Simulation summary

Crystal, Case, Functional, Remark, Initial-state Zn 1s binding-energy shift (relative to its element's mean in the defect-free film) [eV], Initial-state Zn 1s binding-energy shift (relative to the same atom without the defect) [eV]
reduced-density amorphous InGaZnO₄ (ρ = 5.24 g cm⁻³), "Zn atom (bonded to 4 O; 3.80 Å from the defect) at interstitial H (charge -1; as H on metal; nearest metals Zn at 1.8 Å, In at 1.9 Å, In at 2.8 Å, Ga at 2.8 Å and In at 3.1 Å)", r2SCAN, "not checked against measurements; a learned potential made the glass; usually not the lowest form at this charge; without the cell's charged background, about 0.2 eV higher per unit of positive charge; with the core hole its sign may differ", 0.07, -0.04